We ran HSE06 on Mg5 S2 Se2 Te2 Zn1 in P1, #1 and found that its calculated E_g is 2.60 eV.
We ran r2SCAN on CsCl-type CoSi (ε_[001] = +1%, uniaxial) and found that its calculated E_g is 0.00 eV.
We ran r2SCAN+D4 on Ba2 Bi1 Li2 Sb1 in P-6m2, #187 and found that its calculated E_g is 1.03 eV.
When Br1 Li10 N3 in P-6m2, #187 (-1% (0001) biaxial strain) is calculated with TASK, the calculated E_g is 2.36 eV.
We ran LDA on Cl6 Cs2 Sn1 Sr1 in Fm-3m, #225 and found that its calculated E_g is 3.37 eV.
We ran r2SCAN on Al2BP3 in Imm2 (+2.25% biaxial strain in the (001) plane) and found that its calculated E_g is 1.15 eV.
We ran vdW-DF3-opt1 on Cd1 Li2 S3 Se1 Sn1 in Cm, #8 and found that its calculated E_g is 1.49 eV.
We ran GFN1-xTB (tight binding) on Ge in Cmcm, #63 and found that its calculated E_g is 0.00 eV.
We ran r2SCAN on Co2 Cu1 Sn1 in P4/mmm, #123 (remark: doubtful: it relaxed to a cell whose proportions differ from the given one's by over 8%) and found that its calculated E_g is 0.00 eV.
When Cl2 Li1 Rb1 in Cmcm, #63 is calculated with B3PW91, the calculated E_g is 6.90 eV.
We ran WC on Al1 In1 Mg1 in Imma, #74 and found that its calculated E_g is 0.00 eV.
When Ba2 Hf1 S4 in I4/mmm, #139 (under biaxial strain of -2.25% in the (001) plane, other dimensions fixed) is calculated with HSE06, the calculated E_g is 1.39 eV.